First-principles data

We ran r²SCAN on Sc₂InN₃ in Immm and found that its volume is 11.8 Å³ per atom.

We ran r²SCAN+D3(BJ) on BiAs₇ in R3m (remark: doubtful: it relaxed to a cell whose proportions differ from the given one's by over 8%) and found that its volume is 24.4 Å³ per atom.